Simulation summary

ordered Ge$_{0.5}$Si$_{0.5}$O$_{2}$ (P2$_{1}$, #4), -0.75% (001) biaxial strain by PBE (remark: doubtful) -> directionally averaged hole effective mass (harmonic mean) 2.857 m_e